DFT results

Within PET-OMAD-S (machine-learned potential), Mg2GeO4 (Fd-3m) (-3% uniaxial strain along [001]) is found to have a lowest ω_opt(Γ) (< 0 if imaginary) of 189.3 cm^-1. Within DFT-PBEsol, NiSi2 (Fm-3m) (+3% uniaxial strain along [110]) is found to have a lowest ω_opt(Γ) (< 0 if imaginary) of 290.4 cm^-1, an electron-phonon coupling constant λ of 0.275 and a mean free path le of conduction electrons at room temperature of 13.28 nm.